Fe₂Pd₆Ag(100) (space group C2/m, no. 12) (8.1 Å film) was studied in HSE06, where its total magnetic moment per atom equals 0.91 μB per atom. Within PBEsol, the (100) surface of NbPd (space group C2/m) (9.1 Å film) is found to have an E_surf of 2.07 J m⁻². Within HSE06, the (100) surface of Ba2MgS2I2 (space group I4/mmm) (5.0 Å film) is found to have a theoretical smallest direct gap of 3.902 eV. NbMo₇ (space group P4/mmm, no. 123) was studied in HSE06, where its density of electronic states g(E) within roughly 0.4 eV on either side of the Fermi level equals 0.396 states/eV per atom.